Computed values

MgZn2S3 (space group Cmc21), (100) surface
functional: band alignment (HSE06, as a correction to r2SCAN+rVV10)
lowest energy barrier for charge injection from rutile-phase TiO<sub>2</sub> with the HSE06 hybrid functional: -1.24 eV
energy barrier for hole transfer from rutile-phase TiO<sub>2</sub> calculated with HSE06: -1.24 eV
HSE06 conduction band minimum of the most stable surface referenced to the rutile TiO<sub>2</sub> CBM: 1.82 eV

(100) Sr<sub>4</sub>Ta<sub>6</sub>O<sub>19</sub> surface (space group I23, no. 197)
functional: band alignment (HSE06, as a correction to r2SCAN+rVV10)
remark: about 0.6 eV less on a face of like energy
lowest energy barrier for charge injection from rutile-phase TiO<sub>2</sub> with the HSE06 hybrid functional: -0.32 eV
energy barrier for hole transfer from rutile-phase TiO<sub>2</sub> calculated with HSE06: -0.32 eV

Ba4Nb6O19 (space group I23), (211) surface
functional: band alignment (HSE06, as a correction to r2SCAN+rVV10)
remark: from the mean of two faces 1.6 eV apart; the crystal distorts in a learned potential
lowest energy barrier for charge injection from rutile-phase TiO<sub>2</sub> with the HSE06 hybrid functional: -1.31 eV
energy barrier for hole transfer from rutile-phase TiO<sub>2</sub> calculated with HSE06: -1.31 eV
HSE06 conduction band minimum of the most stable surface referenced to the rutile TiO<sub>2</sub> CBM: 0.46 eV

(11-20) Ba<sub>4</sub>Nb<sub>2</sub>WO<sub>12</sub> surface (space group R3m, no. 160)
functional: band alignment (HSE06, as a correction to r2SCAN+rVV10)
remark: a learned potential puts a cut that couldn't be used 0.38 J/m² lower
lowest energy barrier for charge injection from rutile-phase TiO<sub>2</sub> with the HSE06 hybrid functional: -0.93 eV
energy barrier for hole transfer from rutile-phase TiO<sub>2</sub> calculated with HSE06: -0.93 eV
HSE06 conduction band minimum of the most stable surface referenced to the rutile TiO<sub>2</sub> CBM: 1.72 eV

La2O2Te (space group I4/mmm), (103) surface
functional: band alignment (HSE06, as a correction to r2SCAN+rVV10)
lowest energy barrier for charge injection from rutile-phase TiO<sub>2</sub> with the HSE06 hybrid functional: -3.80 eV
energy barrier for hole transfer from rutile-phase TiO<sub>2</sub> calculated with HSE06: -3.80 eV
HSE06 conduction band minimum of the most stable surface referenced to the rutile TiO<sub>2</sub> CBM: 3.31 eV

(11-20) ZnAlSbTe surface (space group R3m, no. 160)
functional: band alignment (HSE06, as a correction to r2SCAN+rVV10)
lowest energy barrier for charge injection from rutile-phase TiO<sub>2</sub> with the HSE06 hybrid functional: -3.03 eV
energy barrier for hole transfer from rutile-phase TiO<sub>2</sub> calculated with HSE06: -3.03 eV
HSE06 conduction band minimum of the most stable surface referenced to the rutile TiO<sub>2</sub> CBM: 1.79 eV